r2SCAN+rVV10 with HSE06 band edges run on cubic ZnTe(110)/tetragonal La2O2Te(103) heterojunction finished: ΔE_v (ZnTe relative to La2O2Te) = 0.0434 eV, ΔE_c (ZnTe relative to La2O2Te) = -0.540 eV
r2SCAN+rVV10 with HSE06 band edges run on I-42d CuAlS2(110) on Cc Ga2Se3(010) finished: ΔE_v (CuAlS2 relative to Ga2Se3) = 0.0451 eV, ΔE_c (CuAlS2 relative to Ga2Se3) = 1.12 eV
r2SCAN+rVV10 with HSE06 band edges run on cubic NaBr(110)/orthorhombic RuAs2(010) heterojunction finished: ΔE_v (NaBr relative to RuAs2) = -2.17 eV, ΔE_c (NaBr relative to RuAs2) = 2.17 eV
r2SCAN+rVV10 with HSE06 band edges run on cubic SrCl2(110)/cubic spinel ZnAl2S4(110) heterojunction finished: ΔE_v (SrCl2 relative to ZnAl2S4) = -1.39 eV, ΔE_c (SrCl2 relative to ZnAl2S4) = 1.85 eV